1. MnHfF6 (R-3): DFT (PBEsol) (remark: without LO-TO splitting) highest Γ-point phonon frequency 641 cm^-1